Q: What does DFT-PBEsol give for triclinic Hg₆Zn₃TeS₅Se₃ (space group P1) (close dopant pair) (remark: doubtful: the reference from which the result counts may be unsound)?
A: The defect–defect interaction energy (negative if attractive) is -0.128 eV.

Task: estimate the r2SCAN+rVV10 result for Ni6V6O19Cl2 (space group P1) (close pair) (remark: doubtful: it includes the strain energy of another functional's geometry).
Answer: defect–defect interaction energy (negative if attractive) -0.723 eV

Q: What does DFT-HSE06 give for tetragonal Ta₄PdIr₁₁ (space group P4/mmm) (middle dopant–dopant configuration) (remark: doubtful: it includes the strain energy of another functional's geometry)?
A: The defect–defect interaction energy (negative if attractive) is 0.098 eV.

Q: What does MS-PBEl give for orthorhombic Sr₂TaNb₄CO₈ (space group Imma) (close dopant pair) (remark: doubtful: it includes the strain energy of another functional's geometry)?
A: The defect–defect interaction energy (negative if attractive) is 1.292 eV.